Simulation summary

LaYGa2Al2 (space group P-3m1), (11-20) surface, 4.3 Å film; HSE06; work function: 3.49 eV
orthorhombic YScGe<sub>2</sub> (010) surface (space group No. 26), 5.6 Å thick film; HSE06; work function: 3.34 eV
PdNi2Al3 (space group P4/mmm), (101) surface, 5.5 Å film; r²SCAN; work function: 4.41 eV
V<sub>2</sub>MnPd<sub>8</sub>, (100) slab, thickness t ≈ 13 Å (ordered-cell indices), Au substitution at the outermost Pd sites; PBEsol (remark: doubtful); work function: 4.25 eV
monoclinic Y<sub>2</sub>Al<sub>3</sub>Si<sub>2</sub> (001) surface (space group No. 12), 6.4 Å thick film; r2SCAN+SOC; work function: 3.50 eV
Pt7SnSb2 (space group I4/mmm), (100) surface, 7.9 Å film; r²SCAN; work function: 4.70 eV
tetragonal ScNbGe (001) surface (space group No. 129), 7.4 Å thick film; AM05; work function: 2.03 eV
tetragonal LaAg<sub>2</sub>Al<sub>2</sub> (100) surface (space group No. 129), 6.6 Å thick film; r²SCAN; work function: 3.58 eV
trigonal IrNi<sub>3</sub>Se<sub>8</sub> (space group No. 164), 2D form, layer number N = 1; vdW-DF-cx; work function: 5.33 eV
Sc2RuZn2 (space group I4/mmm), (101) surface, 6.3 Å film; r2SCAN+SOC; work function: 3.27 eV
orthorhombic ScRh<sub>6</sub>Ga<sub>5</sub> (010) surface (space group No. 65), 6.4 Å thick film; r2SCAN+SOC; work function: 4.81 eV
Cu3Au-type Pt<sub>3</sub>Sn (111) surface, 6.9 Å thick film; HSE06; work function: 5.12 eV
Au<sub>2</sub>InSn, (100) slab, ~8 Å thick ({11-20} of the parent hexagonal lattice), outermost In replaced by Bi; BEEF-vdW; work function: 4.53 eV
cubic Cu<sub>2</sub>P (111) surface (space group No. 225), 15.6 Å thick film; TM; work function: 4.85 eV
Sc<sub>2</sub>Zn<sub>2</sub>Sn, (100) slab, thickness t ≈ 10 Å (ordered-cell indices), Lu substitution at the outermost Sc sites; v2-sregTM; work function: 3.53 eV
tetragonal Ir<sub>2</sub>Ni (001) surface (space group No. 139), 5.4 Å thick film; r²SCAN; work function: 5.65 eV